First-principles data

r2SCAN predicts that Hf8C3N4 [C2/m, monoclinic] has a ΔE_f of -1.50 eV/atom. r2SCAN predicts that FeCo2Ni intermetallic [P4/mmm, tetragonal] has a ΔE_f of -0.06 eV/atom. r2SCAN gives Ga6MgSiO12 [R-3, rhombohedral] a ΔE_f of -2.22 eV/atom. r²SCAN+U+rVV10 gives V3BrCl2F6 [C2/m, monoclinic] a ΔE_f of -2.54 eV/atom. PBEsol gives TbAu3In2 intermetallic [P63/mmc, hexagonal] a ΔE_f of -0.55 eV/atom. r2SCAN predicts that Cu3Au-type Pt3Ti has a ΔE_f of -0.92 eV/atom. r²SCAN+rVV10 gives silver zinc indium selenide (AgZn2InSe4) [I-4, tetragonal] a ΔE_f of -0.65 eV/atom. r2SCAN gives ScPtCd intermetallic [Cmcm, orthorhombic] a ΔE_f of -0.88 eV/atom. r²SCAN+rVV10 gives niobium rhenium telluride (NbRe5Te8) [P1, triclinic] a ΔE_f of -0.21 eV/atom. r2SCAN predicts that silver zinc tin sulfide (Ag2ZnSnS4) [C2221, orthorhombic] has a ΔE_f of -0.45 eV/atom. r2SCAN gives magnesium hafnium zirconium nitride (MgHf2ZrN4) [I4/mmm, tetragonal] a ΔE_f of -1.83 eV/atom. r2SCAN gives TaCuAgRbTe4 [Ama2, orthorhombic] a ΔE_f of -0.55 eV/atom.